Compound  Space group  Case  Theory  Remark  Result  experimental value
(101)-oriented Ti4BN2 surface  C2/m  -  r2SCAN meta-GGA  -  surface energy σ 1.96 J m-2  -
KBa2Bi3O9  P-3m1  -  r2SCAN meta-GGA  -  bulk elastic modulus 121 GPa  -
Zr7In3N2  Cmmm  Au in dilute solid solution  r2SCAN meta-GGA  -  enthalpy of dissolution per Au atom -1.26 eV; Au dissolution enthalpy under solute-saturated conditions -0.13 eV; ΔV per Au atom -4.1 Å³  -
Hf3Te2  I4/mmm  (001) surface  RPBE  on (001), next to Hf and Te  E_a(H2(g) dissociative adsorption, RPBE) 2.67 eV; RPBE transition-state energy for H2 dissociation 2.67 eV; DFT-RPBE energy of side-by-side H2 dissociation products 2.42 eV  -
Sr12ZnCo5Si12O42  P1  -  r2SCAN+U  -  volume 13.9 Å³ per atom  -
Ir6Al19  C2/m  -  r2SCAN meta-GGA  -  volumetric mass density 6.99 g/cm^3; energy relative to competing phases 35 meV per atom; E_coh 5.12 eV per atom; total DOS at the Fermi energy 0.20 per eV per atom  -
M-fergusonite SmTaO4  -  -  r2SCAN meta-GGA  -  volumetric mass density 8.51 g/cm^3; energy relative to competing phases -65 meV per atom  density 8.55 g/cm³ (X-ray diffraction)
RbSnF3  R-3  -  rev-vdW-DF2  -  volumetric mass density 4.11 g/cm^3; energy relative to competing phases 19 meV per atom  -
HfWRe  Cmcm  non-spin-polarized  r2SCAN meta-GGA  -  volumetric mass density 17.94 g/cm^3; E_coh 7.56 eV per atom; total DOS at the Fermi energy 0.389 per eV per atom  -
Sr6PbO8  Fm-3m  -  HSE06 hybrid DFT  -  theoretical electronic band gap 2.95 eV  -
CaZrBi  P4/nmm  -  r2SCAN+rVV10  -  bulk elastic modulus 61 GPa  -
Li2MgZrO4  I-4m2  gap: HSE06  the Bethe-Salpeter equation (on r2SCAN's bands, from HSE06's gap)  -  excitation energy of the lowest bright exciton (using the HSE06 band gap) 4.76 eV  -
La6MoO12  R-3  -  r2SCAN+rVV10  -  formation energy -3.48 eV per atom  -
BeCdSn2P4  I-4  -  derived from HSE06, and from the study of doping limits (r2SCAN+rVV10, against HSE06's band edges)  -  separation of the n-type and p-type Fermi-level pinning energies 1.18 eV  -
Ba2YNiPO3  P4/nmm  -  r2SCAN meta-GGA  -  formation energy -2.50 eV per atom  -
(001)-oriented MnMo17N36 surface  Cm  -  r2SCAN meta-GGA  may be polar  surface energy σ 1.90 J m-2  -